Computed values

HISS predicts that an As vacancy in the interface region of Al<sub>2</sub>O<sub>3</sub> on As-terminated GaAs(001) (0.7 Å into the GaAs from interface 1, the upper As-terminated (001) face of GaAs against Al2O3) (remark: one site in one model; the defect moves or rebonds away from this site; includes a wider rearrangement of the stack; the same calculation in HSE06 missed its lab check) has a thermodynamic charge-state transition energy (+1/0) from the valence band top of GaAs of 0.19 eV.
HSE gives a Ga vacancy near the HfO<sub>2</sub>/GaAs(110) interface (7.1 Å into the GaAs from interface 2, the lower (110) face of GaAs against HfO2, at a site bonded to 4 As) (remark: one site in one model; a metastable level; the defect moves or rebonds away from this site; this method missed its lab check) a thermodynamic charge-state transition energy (+3/+2) from the valence band top of GaAs of 0.33 eV, an E<sub>CBM</sub>(GaAs) − ε(+3/+2) of 0.92 eV, a thermodynamic charge-state transition energy (+3/+2) measured from the valence band top of amorphous HfO<sub>2</sub> of 3.52 eV, a trap level (+3/+2) below E<sub>C</sub> of a-HfO<sub>2</sub> of 2.03 eV, a thermodynamic charge-state transition energy (+1/0) from the valence band top of GaAs of 0.83 eV and an E<sub>CBM</sub>(GaAs) − ε(+1/0) of 0.41 eV.